Calculated properties

Compound; Symmetry; System; lab value; Functional; Remark; Result
Zn₅Te₃Se₂; No. 1; -; -; r²SCAN+rVV10; -; theoretical smallest direct gap 1.69 eV
Ga2TaO5; P-1; -; -; DFT (r2SCAN); -; "volumetric mass density 7.11 g cm⁻³; energy relative to competing phases 34 meV atom⁻¹"
Cs₃RbAu₄; No. 229; -; -; hybrid DFT (HSE06); -; theoretical energy band gap 0.68 eV
Th4AuBi2As; P4/mmm; -; -; hybrid DFT (HSE06); -; theoretical energy band gap 0.00 eV
InSiPS₂; No. 11; -; -; r²SCAN+rVV10; -; "volumetric mass density 3.40 g cm⁻³; energy relative to competing phases 183 meV atom⁻¹; cohesive energy 3.84 eV per atom"
MnNi6Be3Si2; P4/mmm; -; -; DFT (r2SCAN); -; formation enthalpy -0.39 eV per atom
BaCaB₄C₄; No. 125; -; -; DFT (r2SCAN); -; volume per atom 11.9 A^3/atom
rhombohedral AgSbTe₂; -; -; AgSbTe2 (Fm-3m): formation enthalpy -44.5 kJ/mol (298 K, EMF); r²SCAN+rVV10; -; formation enthalpy -0.10 eV per atom
TiCo₂Be; No. 225; -; -; DFT (r2SCAN); -; B0 209 GPa
Y₃O₃TeCl; No. 160; -; -; DFT (r2SCAN); -; formation enthalpy -3.27 eV per atom
SmScS₂; No. 166; -; -; DFT (r2SCAN); 4f moments left out; net magnetization 0.00 μB/atom
MgSi₃; No. 166; -; -; DFT (r2SCAN); -; net magnetization 0.00 μB/atom
BiCuO₃; No. 161; -; -; r²SCAN+U; -; "maximum atomic magnetic moment μ_max 0.81 Bohr magnetons; μ0M 0.00 T; energetic preference for ferromagnetism over the lowest-lying alternative ordering -149 meV per magnetic atom"
Ba₃BiSnO₄; No. 63; -; -; DFT (r2SCAN); -; volume per atom 21.6 A^3/atom
HfZnSi₂; No. 12; -; -; DFT (r2SCAN); -; "volumetric mass density 7.88 g cm⁻³; energy relative to competing phases 31 meV atom⁻¹; cohesive energy 4.69 eV per atom; density of states at the Fermi level 0.22 per eV per atom"
beta-Nb₂C; -; (213̄1) face; -; DFT (r2SCAN); -; vacuum work function 3.70 eV